Compound & Symmetry & System & Functional & Remark & Result \\
\hline
Hf₂SiGeO₈ & I4̄m2, no. 119 & - & SCAN+rVV10 & - & electron effective mass 0.57 m_0 \\
ZnAlSbS & R3m & - & PET-OMat-S (machine-learned potential) & - & Hill-averaged shear modulus G_H 26.41 GPa; aggregate Young's modulus Y (VRH) 67.32 GPa; elastic constant C11 84.02 GPa; elastic constant C12 31.71 GPa; elastic constant C13 26.46 GPa; elastic constant C33 112.2 GPa \\
Nb₂Ni₂Zn₃ & C2/m, no. 12 & - & MACE-MPA-0 (machine-learned potential) & - & average volume per atom 14.4 Å³/atom \\
LaPbO₂Br & I4mm, no. 107 & - & DFT-r2SCAN & - & calculated minimum direct band gap 3.656 eV \\
Sc₂Se₂Te & Immm, no. 71 & +0.5% biaxial strain in the (001) plane & DFT-PBEsol & - & calculated bandgap energy 0.43 eV \\
C₁₀H₆Tl₂F₄N₄ & C2/m, no. 12 & at 3 GPa & DFT (LDA) & doubtful & harmonic average of the effective mass of holes over crystal directions 2.083 m_0 \\
Ba₂CuNi₃P₈ & P4̄m2, no. 115 & - & DFT-PBEsol & - & average volume per atom 17.5 Å³/atom \\
SrPtCl6 & R-3m & - & TASK & - & calculated minimum direct band gap 2.085 eV \\
Ti3Mo5 & P4/mmm & -2.4% biaxial strain in the (110) plane & DFT-HSE06 & - & average volume per atom 15.3 Å³/atom \\
Al₂Co₃ & R3̄m, no. 166 & - & PET-OMat-S (machine-learned potential) & - & frequency of the lowest Γ-point optical mode (negative values denote imaginary frequencies) 184.7 cm^-1 \\
TiNi₆Ga & P4/mmm, no. 123 & - & DFT-PBEsol & - & average volume per atom 11.1 Å³/atom \\
C₂H₉N₄O₄Bi & Cc, no. 9 & - & HSE06+D3 & - & electron effective mass 1.74 m_0 \\